Crystal; Space group; System; Theory; Remark; Result
reaction Rh(cod)* + O* → Rh* + cyclo[CH(O)CH2CH2CHCHCH2CH2CH]* on Rh(111); -; cod: 1,5-cyclooctadiene; optB88-vdW//rev-vdW-DF2; "the same calculation in rev-vdW-DF2 missed its lab check; a much lower path may exist; only an estimate, as no saddle converged"; ETS − EIS, with the reactants adsorbed separately as the initial state 2.49 eV
gaseous Ba(dmamp)2; -; dmamp: 1-dimethylamino-2-methyl-2-propoxo; PBE0-D3(BJ); -; "permanent electric dipole moment 4.67 D; E_HOMO -5.69 eV; calculated energy difference between the LUMO and the HOMO 4.91 eV; ZPE 1041.0 kJ/mol; molar entropy under standard conditions of pressure, 298 K 650 J/(mol K); wavenumber of the strongest IR-active mode in the harmonic approximation 2972 cm^-1"
bond-breaking step NH3* → NH2* + H* on fluorine-precovered iridium (111), 13.6 F nm⁻²; -; 1.03 nm² cell; r2SCAN+rVV10//rev-vdW-DF2; the same calculation in rev-vdW-DF2 missed its lab check on clean surfaces' barriers; "ETS − EIS, with the adsorbed reactant as initial state 2.42 eV; reverse reaction barrier with respect to separately adsorbed products 0.96 eV; ΔEa,app (covered − clean), with gas-phase reference states -0.93 eV"
Ni/Si-terminated NiSi(111) with adsorbed Si2Cl6; -; -; RPBE//rev-vdW-DF2; the same calculation in rev-vdW-DF2 missed its lab check; "binding energy to the surface (negative if bound) 0.39 eV; reaction energy to form it from the gases HCl, SiH4 and H2 -3.62 eV"
bare Mo(110) vs. amorphous Si3N4 (4.3 nm⁻² NH2, 4.3 nm⁻² NH); -; "initial uptake of MoO2Br2 after the inhibitor aniline (100 Pa; a layer with a one-molecule gap in each cell wherever it stays), precursor at 10 Pa"; transition-state theory on rev-vdW-DF2//r2SCAN+rVV10 (no better than guessing on published processes); "this method missed its lab check on sticking probabilities; first steps on ideal surfaces, not a film's selectivity; one patch of a glass that a learned potential made; the slab has a lower form; this approach missed its lab check on selectivity; uptake on Mo(110) may be too high"; "log10 of the relative uptake rate on Mo(110) versus Si3N4 at 250 °C 0.0; log10 of the relative uptake rate on Mo(110) versus Si3N4 at 400 °C 0.1; log10 of the relative uptake rate on Mo(110) versus Si3N4 at 550 °C 0.3"
chromium–technetium neutral-atom pair in isolation; -; lowest electronic state found, head-on collision, by centre-of-mass energy; scalar-relativistic r2SCAN; not checked against measurements; "minimum approach distance at an energy of 300 eV 0.794 Å; minimum approach distance at an energy of 1000 eV 0.592 Å; minimum approach distance at an energy of 3000 eV 0.4104 Å"
isolated Mo adatom on Ta(110) with 25% Ag in the top layer; -; -; RPBE; "not checked against measurements; the added element's arrangement is assumed"; "minimum activation energy for surface diffusion by hopping 1.140 eV; activation energy for adatom exchange with a surface atom 0.446 eV"
gas-phase dissociative ionization e⁻ + LaEtCl2 → LaCl2 + C2H5⁺ + 2 e⁻; -; -; CCSD(T)//ωB97X-D3(BJ); not checked against measurements; reaction threshold energy from thermochemistry at 0 K 10.83 eV
HfO2(001) (monoclinic, clean surface); -; "surface O atom (bonded to H and 2 Hf; donating an H bond to O; level with the adsorbate-free surface's top heavy atom) beside reacted acetylacetone (enol) (split into C5H7O2 (on Hf) and H (on O)), coverage 0.95 per nm²"; PBEsol ΔSCF on r2SCAN+rVV10 geometries; "its lab check passed, but had no case like this; the surface is metastable, as it has a lower form; other products may be lower"; "O 1s binding energy (referenced to the vacuum level of the adsorbate-free surface, calibrated to one measured line) 537.39 eV; ΔEB(O 1s) relative to the substrate line 1.21 eV"
an interstitial N2 molecule in amorphous In-Zn oxide (In:Zn = 1:5); -; mean over sites beside voids, Fermi level at the conduction band minimum, against N2 gas; HSE06; "a learned potential made the glass; not checked against measurements; without dispersion"; energy of formation for charge state 0 1.93 eV
the gas-phase dissociative ionization e⁻ + HC3N → NCCC + H⁺ + 2 e⁻; -; parent molecule: cyanoacetylene; PBE0-D3(BJ)//ωB97X-D3(BJ); -; reaction threshold energy from thermochemistry at 0 K 19.36 eV
HfO2 (polar orthorhombic Pca2₁) doped with La on 6.25% of the cation sublattice and charge-balanced by vacancies on 1.56% of O sites; -; (111) film at +2% biaxial strain, one quasi-random Hf30La2O63 cell, single domain, axis 1 the long one and 3 along the polarization as counted from fluorite; r2SCAN; not checked against measurements; "piezoelectric tensor component e33 -1.80 C m⁻²; piezoelectric tensor component e31 -3.77 C m⁻²; piezoelectric tensor component e32 -2.26 C m⁻²; piezoelectric tensor component e15 -0.69 C m⁻²; piezoelectric tensor component e24 0.52 C m⁻²"
aqueous conversion of [CeCl(OH)(H2O)6]⁺ (dodecahedral, doublet) to [CeCl(OH)(H2O)5]⁺ (pentagonal bipyramidal, doublet); -; balanced by liquid water; r2SCAN-D4/SMD//B3LYP-D4 with no outer waters; "not checked against measurements; Ce's f orbital was held fixed, which can move it by several kJ/mol"; ΔG° at 25 °C 4.4 kJ/mol
the aqueous cleavage of the Si-N bond of Si(NH2)2F-NHSiH3 (a cluster model of silicon nitride) by HF2⁻ with NH4⁺; -; 3 further explicit waters, etchant at 1 mol/L, its parts already together, an alternative to the lowest path found, associative path; ωB97M-V/C-PCM//B3LYP-D4; "this method missed its lab check; ωB97M-V's Si-N barriers are far below those from measured etch rates"; Gibbs free energy barrier at 25 °C (largest rise from the reactants or any preceding minimum) 51.7 kJ/mol
beta-Si3N4; P63/m; Y on Si's site, net spin 1 μB at charge 0 and 0 μB at charge -1; HISS; "from an extrapolated curve; such barriers missed their lab check, and real ones can be far lower"; classical hole trapping barrier from configuration-coordinate potential energy curves, defect charge -1 before capture 0.01 eV
2H-AlN; -; nitrogen–aluminum divacancy, charge +1, spin 1/2, about C1 symmetry, nucleus: Al with 4 N at 1.88 to 1.90 Å, 4.62 Å from the atom with the most spin; DD-PBE0 on HSE06 geometries; the isotropic part lacks core polarization; "isotropic component of the aluminum-27 hyperfine interaction 5.41 MHz; axial hyperfine coupling constant b of ²⁷Al with A∥ = a + 2b 1.03 MHz"
a-SiO2 with a surface OH coverage of 4.1 per nm²; -; "reaction O-H* + MoO2Cl2 → O-MoO2Cl* + HCl at a full inhibitor layer of acetic acid (bound by AcOH + OH* → C2H3O2* + H2O; 3.4 per nm²), less one molecule per cell,, 1.45 nm² cell"; r2SCAN+rVV10; "not checked against measurements; an unconfirmed saddle; one patch of a glass that a learned potential made; the slab has a lower form"; "ΔE‡ relative to the separated reactants -0.10 eV; surface reaction barrier starting from the adsorbed state 0.73 eV"
θ-Al2O3; C2/m; F on O's site, charge 0, spin 1/2, on the O site with 3 Al at a mean 1.79 Å, about Cs symmetry, nucleus: Al with 1 F at 1.81 Å and 5 O at 1.82 to 2.00 Å, 3.51 Å from the atom with the most spin; PBEsol on HSE06 geometries; "this charge is never the stable one; the isotropic part lacks core polarization"; "isotropic component of the aluminum-27 hyperfine interaction 53.2 MHz; axial hyperfine coupling constant b of ²⁷Al with A∥ = a + 2b 2.33 MHz"
star-C4 adsorbed on Ru(10-15); -; star-C4: three bare carbon atoms around a fourth; rev-vdW-DF2; -; "shortest C–Ru bond length between adsorbate and surface 1.94 Å; largest C-C bond length inside the adsorbate 1.50 Å"
WOCl3(ads) → WOCl2(ads) + Cl(ads) on the W(110) surface; -; -; harmonic transition-state theory on optB88-vdW//rev-vdW-DF2; "the same calculation in rev-vdW-DF2 missed its lab check on barriers; further bonds break past the saddle"; "log10 k_fwd (s⁻¹) at 200 °C 9.8; log10 k_fwd (s⁻¹) at 300 °C 10.3; log10 k_fwd (s⁻¹) at 400 °C 10.6; common logarithm of the rate constant of the back reaction in s⁻¹ per site, at 300 °C and unit coverages 7.3"
Si(111), with one Cl on each top Si atom; -; etch step (*Si)3SiCl + HCl(g) → (*Si)2SiCl2 + *SiH (HCl breaking the Si-Si back bond), 1.15 nm² cell; rev-vdW-DF2//r2SCAN+rVV10; "not checked against measurements; other bonds change too"; reaction energy with the separated reactants as the zero of energy 1.11 eV
gas-phase NbF5 + SiH(CH3)3 ligand-exchange product complex before dissociation into NbHF4 and SiF(CH3)3; -; singlet; ωB97X-D3(BJ); -; "entropy difference ΔS vs. free reactants (298 K, 1 bar) -140.3 J/(mol K); sum of Hirshfeld atomic charges Σq over the fragment from reactant 1 -0.17 e"
HfSiO4 (amorphous); -; reaction Si-O + H2O → Si-OH + H-O of one molecule with one Si-O bond, at one 1.61 Å bond picked as typical, with the attacked Si bonded to 4 O, and the leaving O to 1 Si and 2 Hf at angles of 96° and 159° to the bond; r2SCAN on r2SCAN+rVV10 geometries; "the same calculation in r2SCAN+rVV10 missed its lab check on reaction energies; a learned potential made the glass; other bonds change too; the search is unsure in glasses with a metal; the attacked bond doesn't fully break"; energy change on reaction, starting from the free gas and the gas-free glass (negative when favoured) 0.27 eV
an antiparallel bilayer of H-WTe2 on H-MoTe2 sliding from AbA BaB to AbA CbC stacking; -; sites lettered from the bottom, anions in capitals, strained to a common lattice; optB86b-vdW; "not checked against measurements; sensitive to the choice of valence shells"; "interlayer binding energy per unit area in the AbA BaB configuration 26.03 meV Å⁻²; interlayer sliding barrier starting from the AbA BaB configuration 48.11 meV per unit cell; sliding energy barrier per unit area from AbA BaB stacking 4.477 meV Å⁻²; sliding energy barrier from AbA CbC stacking 2.58 meV per unit cell; interlayer τ_max (sliding from AbA BaB) 825 MPa"